DFT results

Task: estimate the HLE17 result for a sheet of C3NH5Br [P-1] (2 layers).
Answer: ionization potential 8.2 eV

Task: estimate the HSE06 result for N substituting for O (1-fold site) in a sheet of ZrW2O8 (1 in 24).
Answer: ionization potential 8.7 eV

Q: What does LDA give for a sheet of 2H-CdI2 [P-3m1] (3 layers)?
A: The ionization potential is 6.3 eV.

Task: estimate the HSEsol result for the (11-20) surface of ZnSe [R3m] (8.0 Å film).
Answer: ionization potential 6.5 eV
In experiments on ZnSe (phase not stated), the ionisation energy is 6.82 eV (photothreshold).

Task: estimate the r2SCAN result for a (1 0 0)-oriented surface of TaSnO3 [C2] (10.3 Å thick film).
Answer: ionization potential 5.8 eV

Q: What does PBEsol give for a (1 0 0)-oriented surface of ZnMgO2 [Pmmn] (6.0 Å thick film)?
A: The ionization potential is 4.9 eV.

Q: What does r2SCAN+SOC give for the (010) surface of La3NPBi [P21/m] (6.5 Å film)?
A: The ionization potential is 2.3 eV.

Q: What does r2SCAN give for a (1 0 0)-oriented surface of TiCsSeS2 [P-1] (16.1 Å thick film)?
A: The ionization potential is 5.2 eV.